Calculated properties

Formula  Case  Method  Remark  Result
the reaction CH3CH2CH* → CH3CH2C* + H* on Co(0001)  -  optB88-vdW//rev-vdW-DF2  the same calculation in rev-vdW-DF2 missed its lab check  ETS − EIS, with the adsorbed reactant as initial state 0.10 eV
cyclo[CCCH2CH2CCHCH2CH]* → cyclo[CCCH2CHCCHCH2CH]* + H* on Ir(111)  -  RPBE//rev-vdW-DF2  -  ETS − EIS, with the adsorbed reactant as initial state 0.83 eV
dissociation of adsorbed AlHF into adsorbed AlF and H on Rh(111)  -  RPBE//rev-vdW-DF2  a bond is so stretched that an adsorbate may be little more than its pieces  ETS − EIS, with the adsorbed reactant as initial state 0.03 eV
reaction Ru(C2H5)Cp(CO)2* → Ru(C2H4)Cp(CO)2* + H* on Ru(0001) precovered with 5.0 O per nm²  periodic surface cell of 1.59 square nanometres  RPBE//rev-vdW-DF2  the reactant is unbound in this method, so this means little  ETS − EIS, with the adsorbed reactant as initial state 1.17 eV
the reaction SiHF2* → SiHF* + F* on Ru/Si-terminated CsCl-type RuSi(110)  -  r2SCAN+rVV10//rev-vdW-DF2  the same calculation in rev-vdW-DF2 missed its lab check  ETS − EIS, with the adsorbed reactant as initial state 1.51 eV
RuCl(CO)* → RuCl* + CO* on I-precovered, Al-terminated RuAl(100) (5.6 I/nm²)  periodic surface cell of 1.07 square nanometres  rev-vdW-DF2  this method missed its lab check on clean surfaces' barriers; the barrier may be too high, as the path starts above the reactants' lowest state; the saddle has no imaginary mode on a rigid slab; the surface itself rearranges  ETS − EIS, with the adsorbed reactant as initial state 1.73 eV; change in transition-state energy from the clean surface, with both energies relative to the gas 0.96 eV
the reaction TiI* → Ti* + I* on Al-terminated Al3Ti(110)  -  rev-vdW-DF2  this method missed its lab check  ETS − EIS, with the adsorbed reactant as initial state 0.85 eV
surface reaction CH2CH_ads → C2H2_ads + H_ads on NiSi(010) terminated by both Ni and Si atoms (axis convention b < a < c)  -  optB88-vdW//rev-vdW-DF2  the same calculation in rev-vdW-DF2 missed its lab check  ETS − EIS, with the adsorbed reactant as initial state 0.77 eV
bond scission in SiCl3I* yielding SiCl2I* + Cl* on Si-terminated TiSi(210) (axes chosen so that b < c < a)  -  RPBE//rev-vdW-DF2  DFT didn't follow the whole path  ETS − EIS, with the adsorbed reactant as initial state 0.54 eV; transition-state energy referenced to the vapor-phase reactant 0.55 eV
reaction Ti(cyclo[CCHCHCHCH])Cl3* → TiCl3* + cyclo[CCHCHCHCH]* on Si-terminated C54-TiSi2(111)  -  optB88-vdW//rev-vdW-DF2  the same calculation in rev-vdW-DF2 missed its lab check  ETS − EIS, with the adsorbed reactant as initial state 1.17 eV
surface decomposition of SiClCH3* to SiCH3* + Cl* on the Si termination of tetragonal-phase MoSi2(112)  -  RPBE//rev-vdW-DF2  -  ETS − EIS, with the adsorbed reactant as initial state 0.32 eV
dissociation of adsorbed CH2CH into C2H2* and H* on Si-terminated TaSi2(10-12)  -  optB88-vdW//rev-vdW-DF2  the same calculation in rev-vdW-DF2 missed its lab check  ETS − EIS, with the adsorbed reactant as initial state 0.63 eV
elementary step CHCCHCHCC* → CHCCH* + CHCC* on Si-terminated PtSi(011) (b < a < c setting)  -  optB88-vdW//rev-vdW-DF2  the same calculation in rev-vdW-DF2 missed its lab check  ETS − EIS, with the adsorbed reactant as initial state 2.26 eV
elementary step PH2* → PH* + H* at the Al/Rh-terminated (110) surface of RhAl  -  optB88-vdW//rev-vdW-DF2  the same calculation in rev-vdW-DF2 missed its lab check  ETS − EIS, with the adsorbed reactant as initial state 0.44 eV
the reaction CH3C(N)CH2O* → CH3C(CH2)N* + O* on Cu(111)  -  optB88-vdW//rev-vdW-DF2  the same calculation in rev-vdW-DF2 missed its lab check  ETS − EIS, with the adsorbed reactant as initial state 1.10 eV
the reaction Ti(CH3)Cl* → Ti(CH3)* + Cl* on N/Ti-terminated TiN(100)  -  optB88-vdW//rev-vdW-DF2  the same calculation in rev-vdW-DF2 missed its lab check; the top lies below the separated reactants or products  ETS − EIS, with the adsorbed reactant as initial state 1.52 eV
CH3CHCH3* dissociation to CH3CCH3* + H* on the (110) face of the γ phase of TiAl, Al-terminated  -  RPBE//rev-vdW-DF2  -  ETS − EIS, with the adsorbed reactant as initial state 1.44 eV
reaction CH2CHCHC* → CHCHCHC* + H* on Si-terminated ZrSi2(021) (axes c < a < b)  -  rev-vdW-DF2  this method missed its lab check  ETS − EIS, with the adsorbed reactant as initial state 1.00 eV
HCO* ⟶ CO* + H* at the Si-terminated (011) facet of IrSi (lattice constants b < a < c)  -  r2SCAN+rVV10//rev-vdW-DF2  the same calculation in rev-vdW-DF2 missed its lab check  ETS − EIS, with the adsorbed reactant as initial state 1.13 eV
the reaction AlBr2* → AlBr* + Br* on Al-terminated Al3Ta(110)  -  rev-vdW-DF2  this method missed its lab check  ETS − EIS, with the adsorbed reactant as initial state 0.62 eV
dissociation of adsorbed CH3CO into adsorbed CH3C and O on W(110)  -  RPBE//rev-vdW-DF2  -  ETS − EIS, with the adsorbed reactant as initial state 0.14 eV
dissociation of adsorbed CH2N into HCN* and H* on Si-terminated CoSi2(111)  -  optB88-vdW//rev-vdW-DF2  the same calculation in rev-vdW-DF2 missed its lab check  ETS − EIS, with the adsorbed reactant as initial state 1.29 eV
dissociation of adsorbed CHNH2 into CHNH* and H* on Si-terminated NiSi2(111)  -  rev-vdW-DF2  this method missed its lab check  ETS − EIS, with the adsorbed reactant as initial state 0.75 eV
the reaction Mo(NH)(CO)* → MoN(CO)* + H* on Mo/N-terminated β-Mo2N(001)  -  rev-vdW-DF2  this method missed its lab check  ETS − EIS, with the adsorbed reactant as initial state 1.26 eV
CHOH(a) → CH(a) + OH(a), NiAl(110), Al/Ni termination  -  optB88-vdW//rev-vdW-DF2  the same calculation in rev-vdW-DF2 missed its lab check  ETS − EIS, with the adsorbed reactant as initial state 0.29 eV
surface reaction SiH4_ads → SiH3_ads + H_ads on Mo(110) with 10.7 × 10¹⁴ cm⁻² of preadsorbed O  periodic surface cell of 1.12 square nanometres  rev-vdW-DF2  this method missed its lab check on clean surfaces' barriers; an adsorbed state may be short-lived; it may split as it lands; the layer has a lower arrangement that the search missed  ETS − EIS, with the adsorbed reactant as initial state 0.47 eV
decomposition of SiH3CH3* to SiH2CH3* and H* on the Sc/Si-terminated (010) surface of ScSi indexed with c < a < b  -  RPBE//rev-vdW-DF2  -  ETS − EIS, with the adsorbed reactant as initial state 0.23 eV; transition-state energy referenced to the vapor-phase reactant -0.25 eV
elementary step CH3I* → CH3* + I* at the Al/Co-terminated (110) surface of CoAl  -  r2SCAN+rVV10//rev-vdW-DF2  the same calculation in rev-vdW-DF2 missed its lab check; the energy of spin polarization is rev-vdW-DF2's; the program warned about an electronic state; the slab's lower magnetic state isn't used  ETS − EIS, with the adsorbed reactant as initial state 0.58 eV; transition-state energy referenced to the vapor-phase reactant -0.66 eV
conversion of the ring species cyclo[C(CH2)CCHCHCH]* to cyclo[C(CH)CCHCHCH]* with release of H* onto Al/Sc-terminated Al3Sc(111)  -  r2SCAN+rVV10//rev-vdW-DF2  the same calculation in rev-vdW-DF2 missed its lab check  ETS − EIS, with the adsorbed reactant as initial state 1.10 eV
the reaction CH2CHCH2* → CH2CCH2* + H* on Si-terminated MnP-type RhSi(011) (axes b < a < c)  -  RPBE//rev-vdW-DF2  -  ETS − EIS, with the adsorbed reactant as initial state 1.48 eV